Relaxed structures from a DFT study of Zn at the coincidence interface of Ir(111) with Ta-terminated WC-type TaN(0001)

They can include metastable forms and reference structures, such as a clean host or a free molecule. Learned potentials proposed many of the starting structures, and made any amorphous part.

A periodic cell (Ir95N39Ta52Zn), relaxed in r2SCAN with the first 42 atoms held:
187
Lattice="10.8748 0 0 -5.4374 9.4178 0 -5.4374 3.1393 24.319" pbc="T T T"
N 0.795 2.905 20.418
N 3.692 3.577 20.423
N -1.303 5.081 20.423
N 1.629 5.771 20.401
N -6.347 6.482 20.418
N -0.437 7.926 20.418
N 2.497 8.655 20.423
N -4.267 4.31 20.462
N -3.405 7.219 20.454
N -5.475 9.406 20.454
N -2.546 10.105 20.454
N 0.405 10.814 20.462
N -7.564 11.607 20.462
Ta 5.283 3.018 21.908
Ta -2.583 3.983 21.908
Ta 0.355 4.648 21.879
Ta 3.238 5.229 21.879
Ta -4.751 5.972 21.906
Ta -1.693 6.804 21.905
Ta 1.294 7.435 21.879
Ta -6.691 8.131 21.905
Ta -3.809 8.91 21.89
Ta -0.793 9.563 21.906
Ta -8.689 10.312 21.908
Ta -5.882 11.196 21.906
Ta -3.043 11.796 21.905
Ir 1.629 5.771 24.042
Ir 0.355 3.316 24.122
Ir 3.125 3.526 24.098
Ir -1.063 5.597 24.098
Ir -6.483 5.896 24.122
Ir -5.123 8.137 24.125
Ir 0.139 8.101 24.122
Ir -8.05 8.189 24.098
Ir -2.482 8.158 24.125
Ir -3.821 10.435 24.125
Ir -3.694 5.772 24.177
Ir -6.584 10.38 24.177
Ir -1.148 10.579 24.177
Ir -2.432 3.304 24.312
Ir -5.079 3.487 24.312
Ir -9.352 10.521 24.312
Ir 3.024 1.803 2.128
Ir 5.728 1.82 2.094
Ir 0.278 1.902 2.142
Ir 8.424 1.876 2.094
Ir -1.124 4.213 2.097
Ir 1.647 4.196 2.084
Ir 4.344 4.163 2.098
Ir 7.032 4.185 2.095
Ir -2.508 6.536 2.127
Ir 0.252 6.533 2.089
Ir 5.65 6.538 2.134
Ir 2.975 6.572 2.086
Ir -1.056 8.865 2.133
Ir 1.653 8.924 2.096
Ir 4.354 8.956 2.137
Ir -3.804 8.899 2.204
Ir 4.357 1.04 4.327
Ir 7.07 1.049 4.312
Ir -1.093 1.077 4.329
Ir -2.458 3.426 4.313
Ir 0.268 3.431 4.317
Ir 2.977 3.412 4.323
Ir 5.69 3.402 4.311
Ir -3.834 5.758 4.328
Ir -1.091 5.771 4.323
Ir 1.62 5.765 4.306
Ir 4.317 5.755 4.318
Ir -2.453 8.114 4.348
Ir 0.281 8.101 4.319
Ir 2.988 8.118 4.317
Ir 1.622 1.069 4.353
Ir -5.186 8.113 4.354
Ir -1.098 2.62 6.525
Ir 1.6 2.641 6.547
Ir 4.319 2.64 6.524
Ir 7.059 2.622 6.507
Ir -2.422 4.991 6.534
Ir 5.702 4.98 6.527
Ir -3.802 7.333 6.541
Ir -1.076 7.337 6.55
Ir 4.328 7.316 6.545
Ir -5.186 9.681 6.55
Ir -2.464 9.691 6.54
Ir 0.255 9.678 6.532
Ir 2.973 9.656 6.522
Ir 0.266 4.986 6.558
Ir 2.959 4.99 6.565
Ir 1.615 7.325 6.551
Ir 2.948 1.848 8.742
Ir 8.398 1.783 8.704
Ir 5.659 1.866 8.697
Ir 4.343 4.232 8.744
Ir 7.107 4.207 8.698
Ir -2.452 6.563 8.739
Ir -3.817 8.897 8.746
Ir 1.583 8.901 8.743
Ir 4.332 8.864 8.743
Ir 0.24 1.805 8.766
Ir -1.087 4.146 8.754
Ir 1.634 4.17 8.791
Ir 5.736 6.548 8.764
Ir 2.988 6.552 8.787
Ir -1.135 8.95 8.767
Zn 0.252 6.527 8.876
Ir -2.446 3.297 10.883
Ir 5.75 3.473 10.858
Ir 1.497 10.476 10.893
Ir -3.703 5.714 11.012
Ir -2.461 8.144 11.04
Ir -6.627 10.372 11.007
Ir -1.144 10.583 10.999
Ir 0.32 3.35 11.052
Ir 3.066 3.521 11.08
Ir 4.354 5.845 11.059
Ir -5.144 8.086 11.051
Ir 0.138 8.094 11.112
Ir 2.811 8.128 11.076
Ir -3.861 10.449 11.056
Ir -1.079 5.577 11.161
Ir 1.629 5.751 11.204
Ta -0.442 1.774 13.283
Ta 2.412 2.368 13.291
Ta 5.308 3.03 13.283
Ta -2.566 3.997 13.285
Ta 0.352 4.649 13.334
Ta 3.245 5.221 13.326
Ta -4.742 5.985 13.287
Ta -1.682 6.837 13.302
Ta 1.307 7.44 13.331
Ta 4.187 8.146 13.284
Ta -3.802 8.912 13.28
Ta -0.774 9.583 13.289
Ta 2.195 10.332 13.289
N -2.111 2.195 14.74
N -4.255 4.326 14.734
N -3.401 7.227 14.738
N -5.468 9.409 14.73
N -2.538 10.107 14.734
N 0.41 10.822 14.741
N 0.803 2.901 14.778
N 3.702 3.578 14.774
N -1.296 5.089 14.778
N 1.634 5.773 14.802
N 4.533 6.488 14.776
N -0.428 7.936 14.785
N 2.503 8.666 14.776
Ta 2.474 2.385 16.165
Ta 5.399 3.108 16.159
Ta -2.557 3.853 16.161
Ta 0.376 4.572 16.18
Ta 3.304 5.284 16.178
Ta -4.653 6.013 16.162
Ta -1.719 6.745 16.169
Ta 1.224 7.467 16.181
Ta -6.726 8.195 16.163
Ta -3.804 8.914 16.153
Ta -0.864 9.632 16.164
Ta 2.065 10.37 16.161
Ta -5.891 11.1 16.161
N 0.797 2.874 17.599
N 3.728 3.585 17.599
N -4.232 4.321 17.598
N -1.31 5.054 17.6
N 1.633 5.773 17.601
N -6.314 6.5 17.598
N -3.396 7.222 17.597
N -0.459 7.948 17.601
N 2.481 8.683 17.599
N -5.475 9.403 17.595
N -2.545 10.113 17.596
N 0.387 10.841 17.599
N -7.569 11.58 17.599
Ta 5.394 3.104 19.037
Ta -2.562 3.849 19.037
Ta 0.371 4.571 19.022
Ta 3.301 5.282 19.022
Ta -4.656 6.01 19.033
Ta -1.724 6.741 19.031
Ta 1.221 7.464 19.023
Ta -6.729 8.193 19.03
Ta -3.807 8.912 19.032
Ta -0.869 9.628 19.033
Ta -8.814 10.366 19.038
Ta -5.896 11.098 19.032
Ta -2.968 11.801 19.03

A periodic cell (Ir95N39Ta52Zn), relaxed in r2SCAN with the first 42 atoms held:
187
Lattice="10.8748 0 0 -5.4374 9.4178 0 -5.4374 3.1393 24.319" pbc="T T T"
N 0.795 2.905 20.418
N 3.692 3.577 20.423
N -1.303 5.081 20.423
N 1.629 5.771 20.401
N -6.347 6.482 20.418
N -0.437 7.926 20.418
N 2.497 8.655 20.423
N -4.267 4.31 20.462
N -3.405 7.219 20.454
N -5.475 9.406 20.454
N -2.546 10.105 20.454
N 0.405 10.814 20.462
N -7.564 11.607 20.462
Ta 5.283 3.018 21.908
Ta -2.583 3.983 21.908
Ta 0.355 4.648 21.879
Ta 3.238 5.229 21.879
Ta -4.751 5.972 21.906
Ta -1.693 6.804 21.905
Ta 1.294 7.435 21.879
Ta -6.691 8.131 21.905
Ta -3.809 8.91 21.89
Ta -0.793 9.563 21.906
Ta -8.689 10.312 21.908
Ta -5.882 11.196 21.906
Ta -3.043 11.796 21.905
Ir 1.629 5.771 24.042
Ir 0.355 3.316 24.122
Ir 3.125 3.526 24.098
Ir -1.063 5.597 24.098
Ir -6.483 5.896 24.122
Ir -5.123 8.137 24.125
Ir 0.139 8.101 24.122
Ir -8.05 8.189 24.098
Ir -2.482 8.158 24.125
Ir -3.821 10.435 24.125
Ir -3.694 5.772 24.177
Ir -6.584 10.38 24.177
Ir -1.148 10.579 24.177
Ir -2.432 3.304 24.312
Ir -5.079 3.487 24.312
Ir -9.352 10.521 24.312
Ir 3.032 1.797 2.136
Ir 5.734 1.82 2.092
Ir 0.282 1.892 2.145
Ir 8.43 1.877 2.092
Ir -1.121 4.215 2.101
Ir 1.649 4.204 2.095
Ir 4.349 4.163 2.099
Ir 7.036 4.186 2.095
Ir -2.503 6.537 2.13
Ir 0.255 6.533 2.088
Ir 5.655 6.538 2.136
Ir 2.98 6.571 2.085
Ir -1.053 8.864 2.135
Ir 1.657 8.922 2.102
Ir 4.364 8.96 2.128
Ir -3.808 8.904 2.2
Ir 4.358 1.044 4.322
Ir 7.079 1.045 4.311
Ir -1.08 1.079 4.321
Ir -2.451 3.422 4.314
Ir 0.274 3.437 4.321
Ir 2.984 3.411 4.322
Ir 5.698 3.399 4.313
Ir -3.827 5.758 4.33
Ir -1.087 5.77 4.325
Ir 1.63 5.763 4.308
Ir 4.327 5.755 4.321
Ir 0.29 8.107 4.324
Ir 2.99 8.115 4.32
Ir 1.633 1.067 4.357
Ir -5.179 8.111 4.357
Ir -2.437 8.11 4.359
Ir -1.091 2.612 6.525
Ir 4.329 2.633 6.523
Ir 7.068 2.614 6.511
Ir -2.421 4.984 6.531
Ir 5.714 4.977 6.53
Ir -3.795 7.33 6.548
Ir -5.176 9.684 6.54
Ir -2.444 9.698 6.548
Ir 0.269 9.693 6.532
Ir 2.992 9.669 6.511
Ir 1.614 2.641 6.557
Ir 0.28 4.981 6.564
Ir 2.978 4.986 6.56
Ir -1.055 7.341 6.565
Ir 1.631 7.325 6.56
Ir 4.334 7.316 6.556
Ir 2.963 1.85 8.745
Ir 8.418 1.784 8.693
Ir 5.655 1.893 8.695
Ir 4.363 4.225 8.749
Ir 7.116 4.191 8.704
Ir -3.812 8.899 8.749
Ir 4.372 8.86 8.739
Ir 0.246 1.791 8.764
Ir -1.07 4.144 8.759
Ir 1.639 4.197 8.793
Ir 0.245 6.514 8.805
Ir 3.005 6.536 8.791
Ir 5.749 6.542 8.77
Ir -2.423 6.565 8.752
Zn 1.584 8.85 8.751
Ir -1.126 8.933 8.776
Ir -2.435 3.28 10.903
Ir 5.768 3.467 10.879
Ir 1.514 10.424 10.852
Ir -3.7 5.718 11.008
Ir -2.471 8.155 11.049
Ir -6.637 10.36 10.996
Ir -1.122 10.57 10.995
Ir 0.333 3.341 11.059
Ir 3.073 3.506 11.071
Ir -1.06 5.597 11.094
Ir 4.371 5.826 11.059
Ir 0.122 8.034 11.141
Ir -5.152 8.084 11.065
Ir 2.836 8.13 11.07
Ir -3.858 10.446 11.057
Ir 1.618 5.766 11.186
Ta -0.463 1.783 13.276
Ta 2.393 2.375 13.289
Ta 5.286 3.043 13.287
Ta -2.582 3.995 13.289
Ta 0.345 4.652 13.326
Ta 3.242 5.229 13.327
Ta -4.741 5.994 13.289
Ta -1.682 6.824 13.287
Ta 1.307 7.452 13.334
Ta 4.17 8.15 13.28
Ta -3.815 8.916 13.283
Ta -0.792 9.597 13.294
Ta 2.171 10.348 13.272
N -2.123 2.201 14.737
N -4.267 4.33 14.737
N -3.405 7.231 14.734
N -5.479 9.412 14.729
N -2.55 10.111 14.735
N 0.396 10.829 14.741
N 0.791 2.906 14.774
N 3.689 3.584 14.777
N -1.304 5.09 14.777
N 1.626 5.778 14.8
N 4.526 6.493 14.775
N -0.436 7.939 14.779
N 2.495 8.68 14.774
Ta 2.465 2.389 16.164
Ta 5.39 3.112 16.161
Ta -2.564 3.856 16.161
Ta 0.368 4.577 16.177
Ta 3.297 5.29 16.177
Ta -4.659 6.017 16.162
Ta -1.725 6.748 16.164
Ta 1.218 7.472 16.18
Ta -6.733 8.2 16.162
Ta -3.811 8.917 16.153
Ta -0.872 9.635 16.164
Ta 2.057 10.375 16.157
Ta -5.9 11.103 16.158
N 0.791 2.877 17.597
N 3.722 3.588 17.599
N -4.237 4.323 17.599
N -1.315 5.057 17.599
N 1.628 5.776 17.6
N -6.319 6.503 17.597
N -3.4 7.224 17.596
N -0.465 7.95 17.599
N 2.476 8.686 17.598
N -5.48 9.406 17.594
N -2.551 10.116 17.596
N 0.382 10.843 17.599
N -7.574 11.582 17.597
Ta 5.391 3.106 19.037
Ta -2.565 3.85 19.037
Ta 0.368 4.573 19.022
Ta 3.298 5.284 19.022
Ta -4.658 6.011 19.032
Ta -1.726 6.742 19.03
Ta 1.218 7.465 19.022
Ta -6.731 8.195 19.029
Ta -3.81 8.913 19.032
Ta -0.872 9.63 19.033
Ta -8.817 10.367 19.036
Ta -5.899 11.099 19.031
Ta -2.971 11.803 19.03

A periodic cell (Ir95N39Ta52Zn), relaxed in r2SCAN with the first 42 atoms held:
187
Lattice="10.8748 0 0 -5.4374 9.4178 0 -5.4374 3.1393 24.319" pbc="T T T"
N 0.795 2.905 20.418
N 3.692 3.577 20.423
N -1.303 5.081 20.423
N 1.629 5.771 20.401
N -6.347 6.482 20.418
N -0.437 7.926 20.418
N 2.497 8.655 20.423
N -4.267 4.31 20.462
N -3.405 7.219 20.454
N -5.475 9.406 20.454
N -2.546 10.105 20.454
N 0.405 10.814 20.462
N -7.564 11.607 20.462
Ta 5.283 3.018 21.908
Ta -2.583 3.983 21.908
Ta 0.355 4.648 21.879
Ta 3.238 5.229 21.879
Ta -4.751 5.972 21.906
Ta -1.693 6.804 21.905
Ta 1.294 7.435 21.879
Ta -6.691 8.131 21.905
Ta -3.809 8.91 21.89
Ta -0.793 9.563 21.906
Ta -8.689 10.312 21.908
Ta -5.882 11.196 21.906
Ta -3.043 11.796 21.905
Ir 1.629 5.771 24.042
Ir 0.355 3.316 24.122
Ir 3.125 3.526 24.098
Ir -1.063 5.597 24.098
Ir -6.483 5.896 24.122
Ir -5.123 8.137 24.125
Ir 0.139 8.101 24.122
Ir -8.05 8.189 24.098
Ir -2.482 8.158 24.125
Ir -3.821 10.435 24.125
Ir -3.694 5.772 24.177
Ir -6.584 10.38 24.177
Ir -1.148 10.579 24.177
Ir -2.432 3.304 24.312
Ir -5.079 3.487 24.312
Ir -9.352 10.521 24.312
Ir 3.019 1.806 2.131
Ir 5.724 1.826 2.095
Ir 0.275 1.901 2.137
Ir 8.423 1.88 2.096
Ir -1.126 4.216 2.102
Ir 1.641 4.2 2.09
Ir 4.339 4.168 2.1
Ir 7.028 4.19 2.095
Ir -2.51 6.54 2.131
Ir 0.249 6.536 2.088
Ir 5.645 6.544 2.135
Ir 2.97 6.575 2.088
Ir -1.06 8.87 2.136
Ir 1.65 8.927 2.1
Ir 4.356 8.966 2.128
Ir -3.816 8.91 2.2
Ir 4.349 1.05 4.332
Ir -1.1 1.078 4.329
Ir 7.066 1.056 4.308
Ir -2.468 3.427 4.317
Ir 0.258 3.438 4.327
Ir 2.97 3.418 4.323
Ir 5.68 3.409 4.31
Ir -3.844 5.765 4.326
Ir -1.1 5.779 4.329
Ir 1.616 5.772 4.308
Ir 4.312 5.764 4.32
Ir 0.278 8.114 4.319
Ir 2.977 8.121 4.323
Ir 1.617 1.072 4.355
Ir -5.193 8.12 4.355
Ir -2.454 8.119 4.352
Ir -1.114 2.622 6.532
Ir 1.592 2.65 6.545
Ir 7.049 2.632 6.5
Ir 4.308 2.65 6.533
Ir -2.443 4.989 6.52
Ir 5.693 4.989 6.529
Ir -3.814 7.339 6.545
Ir -1.084 7.337 6.538
Ir -5.194 9.688 6.546
Ir -2.466 9.706 6.547
Ir 0.247 9.703 6.533
Ir 2.959 9.669 6.535
Ir 0.258 4.985 6.556
Ir 2.961 4.997 6.564
Ir 1.607 7.335 6.568
Ir 4.323 7.324 6.553
Ir 8.374 1.792 8.714
Ir 2.94 1.867 8.735
Ir 5.661 1.902 8.695
Ir 7.097 4.213 8.691
Ir -2.437 6.574 8.736
Ir -1.131 8.918 8.744
Ir 4.33 8.884 8.749
Ir 0.227 1.81 8.76
Ir -1.09 4.16 8.756
Ir 1.618 4.189 8.794
Ir 4.334 4.243 8.754
Ir 0.242 6.538 8.788
Ir 2.962 6.575 8.799
Ir 5.734 6.563 8.768
Ir -3.817 8.919 8.753
Ir 1.554 8.913 8.773
Ir -2.477 3.308 10.883
Ir 5.743 3.573 10.896
Zn -1.211 10.615 10.863
Ir -3.707 5.756 10.993
Ir -2.471 8.176 11.037
Ir -6.645 10.392 11.011
Ir 1.39 10.489 10.951
Ir 0.307 3.355 11.056
Ir 3.044 3.538 11.074
Ir -1.071 5.625 11.079
Ir 4.336 5.88 11.059
Ir 0.145 8.044 11.093
Ir -5.146 8.109 11.064
Ir 2.799 8.172 11.106
Ir -3.893 10.464 11.069
Ir 1.603 5.784 11.192
Ta -0.444 1.76 13.293
Ta 2.417 2.373 13.286
Ta 5.333 2.991 13.281
Ta -2.554 3.98 13.287
Ta 0.35 4.647 13.326
Ta 3.255 5.221 13.326
Ta -4.742 5.97 13.283
Ta -1.681 6.82 13.289
Ta 1.318 7.443 13.337
Ta -6.671 8.138 13.291
Ta -3.768 8.909 13.285
Ta -0.758 9.542 13.278
Ta 2.196 10.32 13.304
N -2.105 2.188 14.744
N -4.251 4.31 14.731
N -3.395 7.221 14.735
N -5.463 9.405 14.734
N -2.541 10.096 14.741
N 0.431 10.804 14.744
N 0.81 2.899 14.773
N 3.714 3.566 14.764
N -1.29 5.083 14.779
N 1.64 5.77 14.799
N 4.543 6.479 14.778
N -0.42 7.945 14.768
N 2.51 8.661 14.783
Ta 2.48 2.38 16.162
Ta 5.404 3.099 16.159
Ta -2.552 3.848 16.161
Ta 0.381 4.571 16.177
Ta 3.31 5.279 16.176
Ta -4.647 6.006 16.16
Ta -1.716 6.741 16.164
Ta 1.229 7.463 16.181
Ta -6.721 8.19 16.166
Ta -3.799 8.908 16.155
Ta -0.861 9.629 16.156
Ta 2.071 10.363 16.168
Ta -5.885 11.096 16.164
N 0.802 2.871 17.597
N 3.732 3.581 17.596
N -4.228 4.316 17.597
N -1.306 5.052 17.599
N 1.637 5.77 17.6
N -6.31 6.495 17.597
N -3.392 7.218 17.595
N -0.458 7.946 17.597
N 2.484 8.678 17.601
N -5.47 9.4 17.596
N -2.541 10.11 17.595
N 0.388 10.836 17.599
N -7.565 11.577 17.601
Ta 5.395 3.102 19.036
Ta -2.56 3.847 19.037
Ta 0.373 4.57 19.022
Ta 3.302 5.28 19.021
Ta -4.654 6.008 19.032
Ta -1.722 6.739 19.029
Ta 1.222 7.462 19.023
Ta -6.727 8.191 19.031
Ta -3.805 8.91 19.033
Ta -0.868 9.626 19.032
Ta -8.813 10.364 19.039
Ta -5.894 11.097 19.033
Ta -2.966 11.8 19.029

A slab (Ir96N39Ta52Zn, net moment 2.1 μB), relaxed in r2SCAN with the first 42 atoms held:
188
Lattice="10.8748 0 0 -5.4374 9.4178 0 0 0 34.94" pbc="T T F"
N 0.794 2.904 13.614
N 3.691 3.576 13.62
N -1.304 5.081 13.62
N 1.628 5.771 13.597
N 4.528 6.481 13.614
N -0.437 7.926 13.614
N 2.497 8.654 13.62
N 2.89 0.687 13.651
N 5.841 1.395 13.658
N 8.748 2.189 13.658
N 6.608 4.309 13.658
N -3.405 7.219 13.651
N 5.399 9.405 13.651
Ta 4.644 0.145 15.103
Ta 7.623 0.894 15.105
Ta -0.446 1.777 15.103
Ta 2.394 2.377 15.102
Ta 5.282 3.017 15.105
Ta 8.292 3.983 15.105
Ta 0.354 4.648 15.075
Ta 3.237 5.228 15.075
Ta 6.123 5.971 15.103
Ta -1.693 6.804 15.102
Ta 1.293 7.435 15.075
Ta 4.184 8.131 15.102
Ta -3.809 8.91 15.086
Ir 1.628 5.771 17.238
Ir 1.616 1.017 17.322
Ir 0.355 3.316 17.318
Ir 3.124 3.526 17.295
Ir -1.064 5.597 17.295
Ir 4.391 5.895 17.318
Ir 0.139 8.101 17.318
Ir 5.751 8.137 17.322
Ir -2.483 8.158 17.322
Ir 2.824 8.189 17.295
Ir 9.727 0.962 17.374
Ir 4.289 1.16 17.374
Ir 7.18 5.771 17.374
Ir 6.96 1.103 17.509
Ir 8.442 3.304 17.509
Ir 5.795 3.487 17.509
Zn -0.047 6.256 4.546
Ta 4.552 0.233 6.498
Ta 7.479 0.945 6.508
Ta -0.461 1.668 6.505
Ta 2.471 2.391 6.506
Ta 5.393 3.113 6.505
Ta 8.307 3.826 6.499
Ta 0.39 4.504 6.503
Ta 3.319 5.282 6.493
Ta 6.229 6.006 6.508
Ta -1.778 6.751 6.507
Ta 1.252 7.505 6.503
Ta 4.135 8.186 6.503
Ta -3.807 8.906 6.506
N 1.639 5.768 7.946
N 2.883 0.702 7.967
N 5.81 1.426 7.969
N 8.735 2.146 7.968
N 0.794 2.858 7.969
N 3.724 3.595 7.965
N 6.645 4.318 7.969
N -1.31 5.038 7.951
N 4.561 6.493 7.964
N -3.405 7.224 7.973
N -0.467 7.955 7.951
N 2.477 8.679 7.97
N 5.394 9.394 7.97
Ta 0.371 4.568 9.348
Ta 3.3 5.286 9.35
Ta 1.208 7.458 9.348
Ta 4.558 0.214 9.359
Ta 7.485 0.942 9.364
Ta -0.463 1.667 9.363
Ta 2.466 2.388 9.36
Ta 5.393 3.112 9.364
Ta 8.319 3.84 9.36
Ta 6.227 6.011 9.364
Ta -1.715 6.736 9.354
Ta 4.14 8.186 9.359
Ta -3.809 8.911 9.364
N 2.886 0.696 10.798
N 5.815 1.421 10.8
N 8.738 2.154 10.799
N 0.792 2.874 10.79
N 3.721 3.59 10.79
N 6.643 4.319 10.8
N -1.306 5.049 10.786
N 1.628 5.771 10.775
N 4.556 6.495 10.789
N -3.394 7.218 10.799
N -0.463 7.943 10.786
N 2.469 8.672 10.79
N 5.394 9.397 10.798
Ta 4.565 0.209 12.231
Ta 7.494 0.944 12.237
Ta -0.461 1.678 12.232
Ta 2.466 2.384 12.227
Ta 5.391 3.104 12.237
Ta 8.312 3.846 12.236
Ta 0.37 4.569 12.211
Ta 3.297 5.282 12.212
Ta 6.218 6.008 12.232
Ta -1.723 6.738 12.225
Ta 1.217 7.46 12.211
Ta 4.142 8.189 12.227
Ta -3.809 8.91 12.235
Ir 0.256 0.257 19.609
Ir 2.977 0.299 19.609
Ir 8.369 0.262 19.647
Ir 1.657 2.651 19.619
Ir 4.362 2.689 19.647
Ir -2.408 4.945 19.648
Ir 0.296 4.965 19.613
Ir 2.992 5.02 19.614
Ir -3.784 7.34 19.609
Ir -1.087 7.307 19.62
Ir 1.597 7.329 19.614
Ir 4.317 7.356 19.619
Ir 5.651 0.263 19.651
Ir -1.048 2.591 19.65
Ir 7.067 2.631 19.712
Ir 5.722 5.043 19.65
Ir 0.289 1.834 21.839
Ir 2.995 1.851 21.842
Ir -1.068 4.182 21.845
Ir 1.645 4.2 21.836
Ir 4.356 4.229 21.845
Ir -2.447 6.55 21.842
Ir 0.262 6.544 21.836
Ir 2.983 6.57 21.836
Ir 5.711 6.579 21.839
Ir -3.807 8.91 21.831
Ir -1.11 8.901 21.839
Ir 1.603 8.903 21.846
Ir 4.343 8.913 21.842
Ir 5.696 1.848 21.861
Ir 8.433 1.836 21.86
Ir 7.075 4.212 21.86
Ir 1.632 1.061 24.075
Ir 4.346 1.056 24.071
Ir 7.066 1.059 24.068
Ir 9.793 1.062 24.071
Ir 0.276 3.416 24.067
Ir 2.991 3.417 24.066
Ir 5.706 3.42 24.069
Ir 8.431 3.417 24.068
Ir -1.089 5.77 24.066
Ir 1.63 5.771 24.057
Ir 4.346 5.777 24.067
Ir 7.064 5.777 24.071
Ir -2.45 8.125 24.075
Ir 0.268 8.121 24.067
Ir 2.988 8.127 24.066
Ir 5.708 8.128 24.075
Ir 0.274 0.278 26.281
Ir 2.99 0.275 26.281
Ir 5.708 0.275 26.278
Ir 8.428 0.278 26.276
Ir -1.085 2.633 26.278
Ir 1.634 2.633 26.278
Ir 4.349 2.631 26.276
Ir 7.068 2.633 26.276
Ir -2.448 4.987 26.276
Ir 0.273 4.986 26.276
Ir 2.99 4.989 26.275
Ir 5.707 4.989 26.278
Ir -3.808 7.342 26.281
Ir -1.089 7.338 26.279
Ir 1.629 7.34 26.276
Ir 4.348 7.344 26.279
Ir 5.709 1.847 28.448
Ir 8.429 1.848 28.448
Ir -1.087 4.201 28.448
Ir 1.634 4.202 28.448
Ir 4.352 4.202 28.448
Ir 7.069 4.202 28.448
Ir 0.271 6.554 28.448
Ir 2.99 6.558 28.447
Ir 1.63 8.912 28.448
Ir 0.274 1.849 28.45
Ir 2.993 1.846 28.451
Ir -2.449 6.555 28.451
Ir 5.708 6.557 28.451
Ir -3.806 8.911 28.453
Ir -1.087 8.909 28.451
Ir 4.35 8.914 28.452
